| Formula | Symmetry | Theory | Formation energy [eV/atom] |
|---|---|---|---|
| La₄Ir₈P₇ | P2₁/m | r²SCAN | -1.15 |
| Cu₃Ti₄O₁₂ | Im3̄ | r²SCAN | -2.29 |
| Ba₂Ni₃Ge₂ | Pmma | r²SCAN | -0.38 |
| La₂YMg₆ | P6/mmm | r²SCAN | -0.10 |
| Sr₂AgAuP₂ | P6̄m2 | r²SCAN | -0.97 |
| C10H20Cl2N2O2Si2 | P21/c | r2SCAN+rVV10 | -0.37 |
| CsKPbF₆ | P312 | r²SCAN | -2.60 |
| Au₃SiBi | Imma | r²SCAN | 0.03 |
| CaPdO₃ | Imma | r²SCAN | -1.61 |
| Ba₂AgUS₅ | Cmc2₁ | r2SCAN+rVV10 | -1.78 |
| TaMo | Cmmm | r²SCAN | -0.10 |
| YRh4In6 | I-42m | r²SCAN | -0.49 |
| TlNbF₆ | Fm3̄m | r²SCAN | -3.07 |
| Au4Zn5 | C2/m | r²SCAN | -0.19 |
| Mg5Bi | Cmmm | r²SCAN | -0.06 |
| Au₇As | Fm3̄m | r²SCAN | 0.12 |
| In₃BrCl₅ | Cmmm | r2SCAN+rVV10 | -1.18 |
| Ca₂AlMoO₅ | Cc | r2SCAN+U | -2.96 |
| LaPtCrO₆ | P3̄1c | r²SCAN | -2.00 |
| RbPtUSe3 | Cmcm | r2SCAN+rVV10 | -1.23 |
| Ba₂TiTe₄ | P2₁/m | r2SCAN+rVV10 | -1.53 |
| Zr3Au2Zn9 | Immm | r²SCAN | -0.33 |
| Tl₂InI₃ | Immm | r2SCAN+rVV10 | -0.62 |
| Ag₃Zn₂Al | P4/mmm | r²SCAN | -0.02 |